Computed values

| Formula | Symmetry | System | Functional | Remark | γ_surf [J/m²] |
|---|---|---|---|---|---|
| TaNb2Al | P4/mmm | (110) surface, 11.9 Å film | optPBE-vdW | doubtful: it includes the strain energy of another functional's geometry | 2.19 |
| Pt3Ni(11-20) slab | R-3m, #166 | 6.8 Å film | SevenNet-l3i5 (machine-learned potential) | - | 1.61 |
| SrPd2Sb2(100) slab | P4/nmm, #129 | 13.9 Å film | HSE06 | doubtful: it includes the strain energy of another functional's geometry | 0.70 |
| RaAgSF | P4/nmm | (100) surface, 4.3 Å film | r2SCAN | - | 0.61 |
| In3Ga2AsSb4(100) slab | Imm2, #44 | 8.9 Å film | PBEsol | - | 0.48 |
| Rb2HfCl6(0001) slab | R-3, #148 | 11.6 Å film | r2SCAN | doubtful: it includes the strain energy of another functional's geometry | 0.07 |
| PtB(100) slab | I4/mmm, #139 | 7.6 Å film | PET-MAD-S 1.6 (machine-learned potential) | - | 2.16 |
| HfTi3Cu2(110) slab | P4mm, #99 | 6.3 Å film | r2SCAN | - | 2.13 |
| Ba2NiO4(001) slab | I4/mmm, #139 | 12.9 Å film | OFR2 | doubtful: it includes the strain energy of another functional's geometry | 0.36 |
| Ba2IrO4(100) slab | I4/mmm, #139 | 10.0 Å film | HSE03 | doubtful: it includes the strain energy of another functional's geometry | 0.97 |
| Sr2P(11-20) slab | R-3m, #166 | 4.5 Å film | HSE06 | doubtful: it includes the strain energy of another functional's geometry | 0.55 |
| Sc3Pd2Ni(10-10) slab | P-3m1, #164 | 7.9 Å film | r2SCAN+rVV10 | - | 1.71 |
| MoPd2(100) slab | Cmcm, #63 | 4.1 Å film | PBEsol | - | 2.52 |
| MoNi3(10-10) slab | P6_3/mmc, #194 | 8.7 Å film | BEEF-vdW | doubtful: it includes the strain energy of another functional's geometry | 2.31 |
| AuAg3 | Cmcm | (001) surface, 4.7 Å film | r2SCAN | - | 0.86 |
| VMnCoSi | F-43m | (110) surface, 4.0 Å film | optPBE-vdW | doubtful: it includes the strain energy of another functional's geometry | 2.28 |
| Ti3ZnAl(010) slab | Cmcm, #63 | 10.3 Å film | HSE06 | doubtful: it includes the strain energy of another functional's geometry | 2.64 |
| Sn3P4(11-20) slab | R-3m, #166 | 10.2 Å film | HSE06 | doubtful: it includes the strain energy of another functional's geometry | 0.49 |
| Na2Li2SrP2(11-20) slab | R-3m, #166 | 11.1 Å film | SevenNet-l3i5 (machine-learned potential) | - | 0.57 |
| LaBiTe(100) slab | Pnma, #62 | 4.0 Å film | PBEsol | - | 0.91 |
| Y4PtIn3 | P4/mmm | (110) surface, 12.5 Å film | HSE06 | doubtful: it includes the strain energy of another functional's geometry | 0.94 |
| In3AlN3P(11-20) slab | P3m1, #156 | 8.9 Å film | vdW-DF2 | doubtful: it includes the strain energy of another functional's geometry | 0.39 |
| MgAuCu2(100) slab | I4/mmm, #139 | 7.7 Å film | HSE06 | doubtful: it includes the strain energy of another functional's geometry | 1.15 |
| Ir3Pt | R-3m | (11-20) surface, 5.5 Å film | PBEsol | - | 3.10 |